Simulation summary

Calculations on an O atom (bonded to 1 Ga and 2 Zn at 1.79 to 1.94 Å) (the higher in coupling of 2 such) in amorphous oxide with a metal composition of In:Ga:Zn = 1:3:2 (non-defective cell, melt-quench realization 2) with HSE06 on r2SCAN geometries (remark: such values missed their lab check; a learned potential made the glass) yield a ¹⁷O NMR quadrupolar coupling parameter C_Q of 4.73 MHz.

Calculations on an O atom (bonded to 1 In, 2 Ga and 1 Zn at 1.89 to 2.22 Å) in a-InGaZnO4 obtained at a quenching rate of 3 K ps⁻¹ (non-defective cell, melt-quench realization 2) with r2SCAN with semicore states (remark: such values missed their lab check; a learned potential made the glass) yield a ¹⁷O NMR quadrupolar coupling parameter C_Q of -1.96 MHz.

With r2SCAN meta-GGA, we obtain for an O atom (bonded to 4 In; 3.11 Å from the defect) at interstitial H (charge -1; as a hydroxyl; nearest metals In at 2.6 Å, Zn at 2.7 Å, In at 2.8 Å, Zn at 2.8 Å and Zn at 2.9 Å) in a-InZnO (In:Zn = 1:2) (remark: such values missed their lab check; a learned potential made the glass; metals trap two of the electrons, and in HSE06 such forms are almost never as stable as charge +1; includes a lasting rearrangement of the glass) a ¹⁷O NMR quadrupolar coupling parameter C_Q of -2.02 MHz and an EFG asymmetry parameter η of 0.03.

Calculations on an O atom (of a hydroxyl; neighbours In at 2.13 Å (which has 5 O), In at 2.21 Å (5 O), In at 2.47 Å (6 O); H at 1.006 Å; 1.01 Å from the defect) at an O vacancy holding two H (charge +2; as one H on metal and a hydroxyl; the missing O was bonded to 3 In; nearest metals In at 2.0 Å, In at 2.3 Å, In at 2.6 Å, In at 2.9 Å and In at 3.3 Å) in amorphous oxide with a metal composition of In:Ga:Zn = 5:1:6 with r2SCAN meta-GGA (remark: such values missed their lab check; a learned potential made the glass; the sign means little, as η is near 1) yield a ¹⁷O NMR quadrupolar coupling parameter C_Q of -3.79 MHz and an EFG asymmetry parameter η of 0.93.